DFT results

LaGaOSe2 in Pca21 / DFT-HSE06 / calculated smallest direct band-gap energy Eg,dir 2.61 eV / calculated band gap in the presence of spin-orbit coupling 2.46 eV
Ca2Pt7HgP3 (116) in I-4m2 / DFT-r2SCAN / E_surf 1.03 J m⁻²
CaPd2Al3 (11-20) in P6/mmm / DFT-r2SCAN / WF 3.96 eV
TaPdPt2 in Pmmn / DFT-r2SCAN / magnetic moment per atom 0.00 Bohr magnetons per atom